First-principles data

Rh [Fm-3m], randomly placed interstitial O atoms, 12.0 per 100 lattice sites / PBEsol / minimum interatomic distance r_min for O-O pairs 2.50 angstrom / d_min(O–Rh) 1.88 angstrom / minimum interatomic distance r_min for Rh-Rh pairs 2.41 angstrom
a-InGaZnO (In:Ga:Zn = 2:1:1), O atom (of those within 4 Å) whose 1s level changes most at an O vacancy holding one H (charge +1) / LAK on r2SCAN geometries (remark: such values missed their lab check; a learned potential made the glass; some sites include a lasting rearrangement of the glass) / 4-site mean of the magnitude of C_Q = eQV_zz/h for O-17 bound to 3 In and 1 Ga 2.24 MHz
a-InGaZnO (In:Ga:Zn = 1:4:1), O atom (bonded to 3 Ga; 2.71 Å from the defect) at interstitial H (charge -1; as H on metal; nearest metals Zn at 1.6 Å, Ga at 1.8 Å, Ga at 2.7 Å, Ga at 3.4 Å and Ga at 3.4 Å) / r2SCAN (remark: not checked against measurements; a learned potential made the glass; usually not the lowest form at this charge; without the cell's charged background, about 0.2 eV higher per unit of positive charge; with the core hole its sign may differ) / O 1s binding energy shift without final-state effects, relative to the O average in the defect-free film 0.27 eV / initial-state O 1s core-level shift (CLS) from the same atom's binding energy in the pristine structure -0.29 eV
flat-layered hexagonal phase of GaN, with out-of-plane buckling not allowed, film constrained in plane to the (0001) net of the wurtzite phase, equibiaxial strain -2% / r2SCAN (remark: not checked against measurements) / energy relative to the wz film 683.9 meV per formula unit